Calculated properties

## Au$_5$AgGe$_2$ in Amm2, orthorhombic
PBEsol results
mean distance from Au to its 12 nearest neighbours: 2.900 Å

## Ag$_3$AuZn in Cm, monoclinic
r2SCAN results
mean distance from Au to its 12 nearest neighbours: 2.870 Å
mean distance from Zn to its 12 nearest neighbours: 2.862 Å

## Au$_5$Cu$_3$ in Amm2, orthorhombic
r2SCAN results
mean distance from Au to its 12 nearest neighbours: 2.805 Å

## AuCu$_3$Ni$_5$ in Imm2, orthorhombic
PBEsol results
mean distance from Au to its 12 nearest neighbours: 2.578 Å